Calculated properties

| compound | space group | system | method | result |
|---|---|---|---|---|
| ordered Hf0.5Zr0.5V2 | #216 | Ti_Hf, 1 in 4 | DFT (LDA) | density of states within about 0.4 eV of the Fermi energy 1.882 states/eV per atom |
| La8Bi3Te4Se | R-3m | neutral La vacancy (next to 3 Bi and 3 Te), 32-atom cell | optB86b-vdW | density of states within about 0.4 eV of the Fermi energy 0.532 states/eV per atom |
| SnSi6C4Ge3 | P1 | Al substituting for Si (site 1 of 6), 1 in 18 | DFT (PBEsol) | density of states within about 0.4 eV of the Fermi energy 0.150 states/eV per atom |
| intermetallic Hf4FeZn | #123 | - | DFT (LDA) | density of states within about 0.4 eV of the Fermi energy 0.847 states/eV per atom |
| La3Pt3InGaSn | #6 | - | r2SCAN+SOC | density of states within about 0.4 eV of the Fermi energy 0.530 states/eV per atom; E_mix (ref. La3Pt3InSn2 and La3Pt3InGa2, both Amm2) 1.130 meV atom⁻¹ |
| HgHfTiAg | Cmm2 | - | TM | density of states within about 0.4 eV of the Fermi energy 0.542 states/eV per atom |
| iron rhenium germanide Fe18ReGe17 | #189 | - | DFT (r2SCAN) | density of states within about 0.4 eV of the Fermi energy 0.546 states/eV per atom; spin polarization near EF -11.61 %; maximum site-projected spin moment 2.412 μB |
| Sr2Pt4Zn3Al | P-4m2 | - | revTPSS | density of states within about 0.4 eV of the Fermi energy 0.332 states/eV per atom |